Calculated properties

the gas-phase dissociative ionization e⁻ + SiMe2(vinyl) → SiMe2⁺ + C2H3 + 2 e⁻ was studied in ωB97M-V//ωB97X-D3(BJ) (remark: not checked against measurements), where its thermochemical reaction threshold ΔE(0 K) equals 10.74 eV.
Within PBE0-D3(BJ)//ωB97X-D3(BJ), the gas-phase dissociative electron attachment e⁻ + SiH(SiH3)2 → SiH3SiH⁻ + SiH3 (remark: not checked against measurements) is found to have a thermochemical reaction threshold ΔE(0 K) of 0.97 eV.
the dissociative attachment of a free electron to GaHCl2 (gas phase, products GaHCl⁻ and Cl) was studied in PBE0-D3(BJ)//ωB97X-D3(BJ) (remark: not checked against measurements), where its thermochemical reaction threshold ΔE(0 K) equals 2.39 eV.
the gas-phase dissociative electron attachment e⁻ + 4-CF3C6H4NH2 → C6H6N⁻ (SMILES Nc1cc[c]cc1) + CF3 (parent molecule: 4-(trifluoromethyl)aniline) was studied in r2SCAN-D4//ωB97X-D3(BJ) (remark: not checked against measurements), where its thermochemical reaction threshold ΔE(0 K) equals 3.74 eV.
Within r2SCAN-D4//ωB97X-D3(BJ), the fragmentation of an isolated ZrCl3(OSiH3) molecule into ZrCl3⁻ and SiH3O upon electron attachment (remark: not checked against measurements; a ground state's spin is unsure) is found to have a thermochemical reaction threshold ΔE(0 K) of 4.25 eV.
electron-induced dipolar dissociation (DD) of an isolated BBr molecule into B⁺ and Br⁻ was studied in ωB97M-V//ωB97X-D3(BJ) (remark: not checked against measurements), where its thermochemical reaction threshold ΔE(0 K) equals 9.39 eV.
Within ωB97M-V//ωB97X-D3(BJ), the gas-phase ion-pair formation e⁻ + WHF5 → WF5⁺ + H⁻ + e⁻ (remark: not checked against measurements) is found to have a thermochemical reaction threshold ΔE(0 K) of 10.33 eV.
Within r2SCAN-D4//ωB97X-D3(BJ), the dissociative attachment of a free electron to RhH(CO)3 (gas phase, products Rh(CO)3⁻ and H) (remark: not checked against measurements) is found to have a thermochemical reaction threshold ΔE(0 K) of 0.44 eV.